Computed values

GaAl3BAs5 (Imm2); PET-OMat-S (machine-learned potential); enthalpy of formation: -0.24 eV atom⁻¹
In4CuY5 (P4/mmm); DFT-PBEsol; enthalpy of formation: -0.49 eV atom⁻¹
Cu3Pt4W (I4/mmm); BEEF-vdW (remark: doubtful: it includes the strain energy of another functional's geometry); enthalpy of formation: -0.14 eV atom⁻¹
Ag5Se (P-62m); rMS-RPBEl (remark: doubtful: it includes the strain energy of another functional's geometry); enthalpy of formation: 0.06 eV atom⁻¹
AgNCO (R-3); MACE-MPA-0 (machine-learned potential) (remark: doubtful: it relaxed to a cell whose proportions differ from the given one's by over 8%); enthalpy of formation: 0.20 eV atom⁻¹
SnSc5ZrMg (Amm2); DFT-HSE06; enthalpy of formation: -0.21 eV atom⁻¹
Ni3Fe2Hf (Imm2); RPA@PBEsol (remark: doubtful: it includes the strain energy of another functional's geometry); enthalpy of formation: -0.21 eV atom⁻¹
BiBa2KO5 (Immm); DFT-r2SCAN; enthalpy of formation: -2.05 eV atom⁻¹
AlScMg3SiO8 (Cm); DFT-PBEsol; enthalpy of formation: -2.91 eV atom⁻¹
K2RbFrCl4 (P2/m); DFT-r2SCAN; enthalpy of formation: -2.18 eV atom⁻¹
Zn3Pt4Pd4 (Cm); DFT-PBEsol; enthalpy of formation: -0.32 eV atom⁻¹
YLa3Sb4 (Cmmm); LAK (remark: doubtful: it includes the strain energy of another functional's geometry); enthalpy of formation: -1.34 eV atom⁻¹